Calculated properties

A surface Mg atom (bonded to 5 O, and to Cl of the adsorbate; level with the adsorbate-free surface's top heavy atom) beside the adsorbed product of the step Si2Cl6 → SiCl3* + SiCl3* (SiCl3 = trichlorosilyl) on clean MgO(100) slab (coverage 0.71 × 10¹⁴ cm⁻²) was studied in HSE06 ΔSCF on r2SCAN+rVV10 geometries (remark: its lab check passed, but had no case like this; the product may have lower forms), where its XPS chemical shift of Mg 2p3/2 from the substrate component equals 0.95 eV.